First-principles data

According to optB88-vdW, α-ZrCr2 has a formation energy from the elements of -0.04 eV atom⁻¹.